{"compound": "the gas-phase reaction AsH2(NMe2) → AsH2 + NMe2", "method": "CCSD(T)//PBE0-D3(BJ)", "remark": "not checked against measurements", "bond dissociation enthalpy at 298 K [kJ/mol]": 228.1}
{"compound": "cubic copper", "space_group": "Fm-3m", "system": "B step edge (close-packed, triangular microfacet) on the (111) face, unreconstructed, monatomic height", "method": "LDA on rescaled PBEsol geometries", "remark": "not checked against measurements; fitted to a few narrow terraces", "step-step repulsion strength A (energy per length A/w² at step spacing w) [meV Å]": 221}
{"compound": "P42/nmc-phase Hf0.5Zr0.5O2 whose cation sites are 6.25% Mn and whose O sites are 3.12% vacant, the vacancies compensating the dopant", "system": "zero stress, one Hf15Zr15Mn2O62 special quasirandom structure (SQS)", "method": "HSE06 on r²SCAN+rVV10 geometries", "remark": "not checked against measurements", "theoretical band gap (counting any defect levels) [eV]": 4.06}
{"compound": "clean GaN(0001) 2x2, Ga adatom model", "system": "reaction SiH4(g) → SiH3* + H* (dissociative adsorption; SiH3 goes to the Ga adatom and H to the Ga rest atom) at an adatom and the nearest rest atom (bare Ga and bare Ga), cell cross-section 1.05 nm² parallel to the surface", "method": "transition-state theory on rev-vdW-DF2//r²SCAN+rVV10", "remark": "r2SCAN+rVV10 missed its lab check on barriers; other bonds change too", "log rate (base 10, s⁻¹ per free site) with the gas at 1 Torr as the initial state, at 700 °C": 3.3, "log rate (base 10, s⁻¹ per free site) with the gas at 1 Torr as the initial state, at 900 °C": 3.3, "log rate (base 10, s⁻¹ per free site) with the gas at 1 Torr as the initial state, at 1100 °C": 3.3, "log10(k/s⁻¹) from the adsorbed state at 700 °C": 10.4, "log10(k/s⁻¹) from the adsorbed state at 900 °C": 10.6, "log10(k/s⁻¹) from the adsorbed state at 1100 °C": 10.8}
{"compound": "CH2OH(ads) → CHOH(ads) + H(ads) on CoSi(100) with mixed Co/Si termination", "method": "harmonic transition-state theory on r²SCAN+rVV10//rev-vdW-DF2", "remark": "the same calculation in rev-vdW-DF2 missed its lab check on barriers; the slab's lower magnetic state isn't used", "log10(kf/s⁻¹) at 200 °C": 8.7, "log10(kf/s⁻¹) at 300 °C": 9.5, "log10(kf/s⁻¹) at 400 °C": 10.1, "log10(k_rev/s⁻¹) at 300 °C, per site at unit coverages": 10.7}
{"compound": "CH3C(C)CHC(CH3)CHO* + O* → CH3C(C)CC(CH3)CHO* + OH* on Ru(10-11)", "method": "rev-vdW-DF2", "dTS(C-H), breaking bond [Å]": 1.45, "transition-state H–O distance for the bond being formed [Å]": 1.18, "magnitude of the TS imaginary frequency with the slab atoms held fixed [cm^-1]": 1250, "net atomic Bader charges summed over the adsorbate in the transition state [e]": -1.71, "E_ZPE(TS) − E_ZPE(IS) [eV]": -0.15}
{"compound": "CH2NH2* → CH2* + NH2* over Ni-terminated δ-Ni2Si (100) (b < a < c)", "method": "RPBE//rev-vdW-DF2", "remark": "not checked against measurements", "ΔE of reaction with adsorbates at infinite separation [eV]": -0.17}
{"compound": "gaseous TaMeCl3⁻", "system": "triplet, anion of: trichloro(methyl)tantalum", "method": "r²SCAN-D4//ωB97X-D3(BJ)", "remark": "the singlet is spin-contaminated, so the true gap may differ much; a ground state's spin is unsure", "ΔE(triplet → singlet) excluding zero-point energy [eV]": 0.11}
{"compound": "CuAu-type In0.5Ga0.5As", "system": "interstitial Cl (Cl_{i}) diffusion, an ordered alloy, path: the lowest for long-range travel within one plane, charge +1", "method": "HSE", "remark": "a rival form or path lies close; not checked against measurements", "ΔVm (> 0 if the migration barrier rises under compression) [Å3]": 3.0, "dE_m/dε for in-plane biaxial strain, (001) plane (ε > 0 in tension) [meV/%]": -50, "min. dE_m/dε over orientations (uniaxial stress ∥ [100], tetragonal cell, tensile ε > 0) [meV/%]": -79, "(∂Em/∂ε)_max over orientations, uniaxial stress along [100] in the tetragonal setting, tension positive [meV/%]": 29}
{"compound": "O interstitial in amorphous In-Ga-Zn-O (In:Ga:Zn = 1:4:1)", "system": "at a site where it rests at charge 0 as a peroxide ion, with O bonded to Ga at 2.06 Å, In at 2.26 Å, Zn at 2.29 Å, and O bonded to Ga at 1.97 Å, In at 2.17 Å, Fermi level at the conduction band minimum, against ½O2", "method": "DD-PBE0", "remark": "a learned potential made the glass; not checked against measurements, and a related check on crystals missed; one site in one model", "E_form, charge state 0 [eV]": 1.17, "E_form, charge state -2 [eV]": -2.10}
{"compound": "OH-terminated amorphous InGaZnO4 (6.9 OH nm⁻²)", "system": "O atom (bonded to C) of intact adsorbed CO, coverage 0.86 × 10¹⁴ cm⁻²", "method": "r²SCAN on r²SCAN+rVV10 geometries", "remark": "one small patch, and a learned potential made the glass; the surface is metastable, as it has a lower form; at best metastable, as a reacted form is lower; a bond of the surface opens", "net Bader charge of the oxygen atom in the ground state [e]": -1.19, "Bader charge of O with the core hole (hole charge included) [e]": -0.69, "core-hole-induced increase in the adsorbate's Bader electron count (overestimates CT)": 0.50}
{"compound": "[Au(C6H5N3)(OH)(H2O)2]²⁺ in aqueous solution", "system": "square planar, singlet, ligand bound by 1 ring N, protonated at ring N; ligand, in any protonation state: benzotriazole", "method": "B3LYP-D4/C-PCM with 12 explicit outer waters", "average distance between Au and the coordinating ring N of the ligand [Å]": 1.995, "average Au–O(hydroxide) bond length [Å]": 1.960, "mean Au–O(water) bond distance [Å]": 2.029, "H-bond count with outer waters (solute as donor)": 6, "total number of HBs accepted from the outer solvating waters": 1}